MoSTe (P63mc) was studied in SCAN, where its computed bandgap equals 0.45 eV.
Within DFT (PBEsol), InAlCa (P-4m2, no. 115) (2/2 superlattice) is found to have a computed bandgap of 0.00 eV.
Within DFT (PBEsol), Al5Nb (P6_322, no. 182) is found to have a computed bandgap of 0.00 eV.
InAlCu2O4 (P3m1, no. 156) (1/1 superlattice) was studied in hybrid DFT (HSE06), where its computed bandgap equals 0.00 eV.
Ga3Al3P4As2 (Cm, no. 8) (2/2 superlattice) was studied in PBE0@PBE, where its computed bandgap equals 2.72 eV.
Within hybrid DFT (HSE06), a sheet of Y2Te2Se is found to have a computed bandgap of 1.40 eV.
Within GW (G₀W₀@PBE), WMoS2Te2 (P3m1) is found to have a computed bandgap of 0.78 eV.
Within GLLB-SC, In2GaAlAs2P2 (Pmm2) (2 + 2 superlattice) is found to have a computed bandgap of 1.76 eV.
LuYO3 (P3m1, no. 156) (1/1 superlattice) was studied in GW (G₀W₀@PBE) (remark: doubtful: the result may have an error that comes from the set-up or the analysis), where its computed bandgap equals 4.46 eV.
anatase (TiO2) was studied in GW (G₀W₀@PBE), where its computed bandgap equals 3.58 eV. In the lab, it shows a band gap of 3.2 eV (anatase).
Within PBE+D3(BJ), a sheet of BiSbTe3 (bilayer, one layer rotated by 180°, Te directly above Sb) is found to have a computed bandgap of 0.51 eV.
Mn2CuCoSn2 (P-6m2) was studied in DFT (PBEsol), where its computed bandgap equals 0.00 eV.
AuPt (Cmme, no. 67) (2/2 superlattice) was studied in SCAN, where its computed bandgap equals 0.00 eV. In experiments on Au0.5Pt0.5 (alloy), the band gap is 0 eV (metallic, no gap).
GaNi6Ge (P4/mmm, no. 123) (1/1 superlattice) was studied in DFT (LDA), where its computed bandgap equals 0.00 eV.
Within r2SCAN+rVV10, MnFeCo2Pd2Ni2 (Pmmm) (1 + 1 superlattice) is found to have a computed bandgap of 0.00 eV.
Within DFT (PBE), Mg2Cd2SeTe3 (Pmm2, no. 25) is found to have a computed bandgap of 1.18 eV.